First-principles data

Within ωB97X-D3(BJ), gaseous ZrF3Cl⁺ (doublet, cation of: chlorotrifluorozirconium) is found to have a Zr–F distance (center to ligand) of 1.855 angstrom, a distance between Zr and Cl of 2.668 angstrom, a minimum bond angle θ(Cl–Zr–F) of 97 °, a largest angle subtended at Zr by Cl and F of 109 °, a smallest ∠(F–Zr–F) of 113 ° and a max. bond angle F-Zr-F of 114 °.

Within ωB97X-D3(BJ), gaseous ZrF3Cl⁻ (doublet, anion of: chlorotrifluorozirconium) is found to have a Zr–F distance (center to ligand) of 1.975 angstrom, a distance between Zr and Cl of 2.476 angstrom, a minimum bond angle θ(Cl–Zr–F) of 96 °, a largest angle subtended at Zr by Cl and F of 144 °, a smallest ∠(F–Zr–F) of 96 ° and a max. bond angle F-Zr-F of 142 °.

gaseous ZrF2(NH2)⁺ (singlet, cation of: amidodifluorozirconium) was studied in ωB97X-D3(BJ), where its Zr–F distance (center to ligand) equals 1.860 angstrom, its distance between Zr and N equals 1.952 angstrom, its F–Zr–F valence angle equals 121 ° and its F–Zr–N angle equals 111 °.